DFT results

Calculations on Sn on Sb's site in SbBr3 (space group Pnma) with the study of a defect (r2SCAN+rVV10, against HSE06's band edges) yield a defect's formation energy in mid-gap, under the growth that favours it of 0.60 eV.
With r²SCAN, we obtain for trigonal LuF3 (space group P-3c1, #165) a net magnetic moment of 0.00 μB/atom.
With r2SCAN+rVV10, we obtain for Cs3BiSe4 (space group P21/c) a bulk modulus of 15 GPa.
Calculations on LiNd4AlO8 (space group Cmmm) with r²SCAN yield a density of 7.16 g/cm³ and an energy above competing phases of 7 meV/atom.